Calculated properties

| crystal | symmetry | system | theory | remark | result |
|---|---|---|---|---|---|
| Cs1 P2 Rb1 Zn2 | P-3m1 | - | SCAN+rVV10 | doubtful: it includes the strain energy of another functional's geometry | formation energy per atom -0.5 eV per atom |
| PbZnSe2 | - | sheet, two layers, parallel, Se over Se | rev-vdW-DF2 | - | lattice parameter a 4.033 Å; average distance from each atom to its closest neighbor 2.585 Å; vertical distance between the top and bottom atoms 12.81 Å; interlayer separation d (center to center) 7.864 Å |
| Br1 Lu1 O1 | - | two-dimensional crystal, two monolayers stacked with a 180° twist, bromine above oxygen | r2SCAN+D3(BJ) | - | electron affinity (EA) 3.2 eV |
| Co2 Mo1 Nb1 Ru2 | P-6m2 | 1/1 superlattice | DFT-r2SCAN | - | formation energy per atom -0.1 eV per atom |
| La1 O1 Rh2 Si2 | I4/mmm | - | AM05 | - | calculated band-gap energy 0.0 eV |
| Mn1 Se1 Te1 | - | two-dimensional crystal, parallel-stacked bilayer, Se on top of Mn | r2SCAN+rVV10 | - | lattice parameter a 3.661 Å; average distance from each atom to its closest neighbor 2.561 Å; vertical distance between the top and bottom atoms 9.135 Å; interlayer separation d (center to center) 6.138 Å |
| AuAg | R-3m | - | vdW-DF3-opt1 | - | atomic volume 17 Å3/atom |
| Ga1 Ir1 Ru1 Ti1 | R-3m | 2/2 superlattice | DFT-PBEsol | - | mh* (harmonic average over directions) 0.325 mₑ; isotropic shear modulus μ (Hill approximation) 120.7 GPa; E_Hill 310.6 GPa; VRH Poisson's ratio 0.287; polycrystalline longitudinal sound velocity 5.739 km s⁻¹; transverse elastic wave velocity in the polycrystal 3.135 km s⁻¹ |